{"compound": "sapphire (aluminium oxide)", "system": "fluorine-germanium pair (F_O–Ge_Al)", "method": "HSE06", "remark": "some electrons of F_O–Ge_Al(-3) may be the host's own; some electrons of F_O–Ge_Al(-4) may be the host's own", "(-4/-3) CTL above the VBM [eV]": 7.42, "(-4/-3) CTL below the CBM [eV]": 0.69}
{"compound": "rutile TiO2", "space_group": "P42/mnm", "system": "interstitial P", "method": "HSE06", "(+4/+5) CTL above the VBM [eV]": 3.08, "(+4/+5) CTL below the CBM [eV]": 0.32}
{"compound": "(20-1)-oriented FeMo2S4 surface", "space_group": "C2/c", "system": "half a plane of S termination above Mo, Mo, half a plane of S, half a plane of S, 2 S and 2 S, from the bulk band edges", "method": "HSE06", "ionization energy [eV]": 5.28}
{"compound": "Ca5Si2N6", "space_group": "C2/m", "system": "aluminum on the silicon site (Al_Si), lattice site 4i, frac. coords [0.33, 0, 0.43]", "method": "r²SCAN with HSE06 band edges", "remark": "further charges may be stable", "zero-phonon line for electron capture in charge state 0 [eV]": 3.17, "lattice relaxation energy for electron capture by the 0 charge state [eV]": 0.55, "⟨ħω⟩ (e⁻ capture, initial q = 0) [meV]": 60, "HR factor S, lower limit (e⁻ capture, charge state 0)": 9.1, "classical nonradiative multiphonon (NMP) barrier for electron capture in charge state 0 [eV]": 3.13, "luminescence peak if a centre of charge 0 captures an electron radiatively [eV]": 2.62}
{"compound": "(110)-oriented LaFe2Al8 surface", "space_group": "Pbam", "system": "half a plane of Al termination above Al", "method": "r2SCAN", "mean tensile surface stress (τ11 + τ22)/2 [N/m]": 1.4}
{"compound": "Sr2ZnWO6", "space_group": "P21/c", "system": "F on O's site, site 4e at 0.31 0.24 0.03", "method": "HSE06", "remark": "further charges may be stable; The perfect crystal gains by a distortion that a defect or a carrier set off in another calculation, so it is probably unstable at 0 K, and these numbers are for the undistorted form", "(0/+1) CTL above the VBM [eV]": 3.89, "(0/+1) CTL below the CBM [eV]": 0.69}
{"compound": "BaBi2O6", "space_group": "P-31m", "system": "hydrogen interstitial (H_i), at the chemical potentials of the host's decomposition phases", "method": "r²SCAN with HSE06 band edges", "remark": "further charges may be stable", "charge-state +1 formation energy (EF at the VB maximum) [eV]": -1.83}
{"compound": "2H-AgCoO2", "system": "Dy on Ag's site, in the growth that favours it most", "method": "r²SCAN with HSE06 band edges", "remark": "further charges may be stable", "charge-state +2 formation energy (EF at the VB maximum) [eV]": 2.14}
{"compound": "(001)-oriented NaAgF4 surface", "space_group": "I4/mcm", "system": "half a plane of Ag termination above 2 F", "method": "r2SCAN", "outward shift δz of outer Ag atoms with respect to mid-slab [Å]": -1.09}
{"compound": "(21-30)-oriented 2H-barium manganese trioxide surface", "space_group": "P63/mmc", "system": "O termination above O, Ba and O, from the bulk band edges", "method": "r²SCAN+U", "ionization energy [eV]": 5.84}
{"compound": "InSiTe3", "space_group": "P-31m", "system": "hole self-trapping", "method": "r²SCAN+rVV10", "remark": "no self-trapped carrier was found", "self-trapping energy EST [eV]": 0.00}
{"compound": "Dy3InS6", "space_group": "Pnnm", "system": "(010) surface, ending in half a plane of In over S, from the bulk band edges", "method": "HSE06", "remark": "4f levels left out", "electron affinity [eV]": 4.91}